- AlGa$_{4}$AsPSb$_{3}$ (No. 1): PBE formation energy referenced to the Cm phases of Ga$_{4}$AlAs$_{2}$Sb$_{3}$ and Ga$_{4}$AlP$_{2}$Sb$_{3}$ -0.245 meV atom⁻¹
- Ga8Al2As3PSb6 (P1): PBE formation energy referenced to the Cm phases of Ga$_{4}$AlAs$_{2}$Sb$_{3}$ and Ga$_{4}$AlP$_{2}$Sb$_{3}$ -1.391 meV atom⁻¹